| formula | symmetry | functional | result |
|---|---|---|---|
| Br6MnZr | R-3 | r2SCAN+U+rVV10 | largest atomic moment 4.55 μB; magnetisation 0.00 T; lead of parallel spins over the best other order -2 meV per magnetic atom |
| Si2BON3 | R-3c | DFT (r2SCAN) | net magnetic moment 0.00 μB/atom |
| O3PRb | Cmcm | hybrid DFT (HSE06) | calculated least direct gap 6.36 eV |
| Al2BeCo2 | I4/mmm | DFT (PBE) | largest atomic moment 0.08 μB; magnetisation 0.03 T; size of the spin polarisation at Fermi level 5 %; lead of parallel spins over the best other order 0.0 meV per magnetic atom |
| AsB2TcZr4 | P4/mbm | DFT (r2SCAN) | net magnetic moment 0.00 μB/atom |
| AsLiSe3Sr4 | P3m1 | DFT (r2SCAN) | net magnetic moment 0.00 μB/atom |
| B4CeV | Cmmm | DFT (r2SCAN) | largest atomic moment 0.76 μB; magnetisation 0.00 T; size of the spin polarisation at Fermi level 0.0 %; lead of parallel spins over the best other order -25 meV per magnetic atom |
| InNbF6 | R-3 | DFT (r2SCAN) | volume 18.9 Å³/atom |